## NbC (P63/mmc)
PBE results
lattice parameter a: 3.712 angstrom
unit-cell edge length c: 4.429 angstrom
density: 6.593 g cm⁻³
average nearest-neighbor distance ⟨d$_{NN}$⟩: 2.143 angstrom
shortest interatomic distance d$_{min}$: 2.143 angstrom
experiment: NbC (cubic, Fm-3m): density 7.82 g/cm³ (298 K)

## HfSTe (P2$_{1}$/m)
PBE+D3(BJ) results
lattice parameter a: 6.521 angstrom
b lattice parameter: 3.746 angstrom
unit-cell edge length c: 6.468 angstrom
density: 7.139 g cm⁻³
average nearest-neighbor distance ⟨d$_{NN}$⟩: 2.639 angstrom
mean bond length at the Te site for 3-fold coordination: 2.889 angstrom

## Al$_{3}$V$_{2}$As$_{3}$ (R32), Mg substitutional on Al (Mg$_\text{Al}$), dopant: Mg, 8.33%
PBEsol results
lattice parameter a: 6.843 angstrom
unit-cell edge length c: 9.047 angstrom
⟨d⟩ from the doped site to its 14 NNs: 2.927 angstrom
volumetric strain based on volume per atom: 0.848 %

## Cu$_{2}$STe (P4mm)
PBE+D3(BJ) results
lattice parameter a: 3.679 angstrom
unit-cell edge length c: 5.414 angstrom
density: 6.497 g cm⁻³
average nearest-neighbor distance ⟨d$_{NN}$⟩: 2.374 angstrom
avg. interlayer spacing: 5.414 angstrom